Calculated properties

zinc-blende CuCl | PBE | hole mass (harmonic mean over directions) 0.810 m_e; vs measured: hole mass 2.01 m_e (from emission band temperature shift, exciton-electron collision emission)
Hf2Ti2MoN5 [I4mm, No. 107] | PET-OMat-S (machine-learned potential) | lowest optical phonon at the zone centre (negative if imaginary) -60.93 cm⁻¹
CoAl2 [P-3m1, No. 164], at 2 gigapascals | PBEsol (remark: without LO-TO splitting) | highest zone-center phonon 360 cm⁻¹
Fe3Ni2 [C2/m, No. 12], -1.2% (100) biaxial strain | PBEsol | lattice constant a 11.61 Å | lattice constant b 3.925 Å | lattice constant c 2.392 Å | density 8.754 g/cm³ | mean distance to the nearest neighbour 2.392 Å | shortest distance from Ni to its first shell of neighbours 2.392 Å